First-principles data

PdHfTi2S6 (space group P312) / r²SCAN / formation energy: -1.43 eV/atom
La₃TiSb₅ (space group P6₃/mcm, No. 193) / r2SCAN+rVV10 / formation energy: -1.18 eV/atom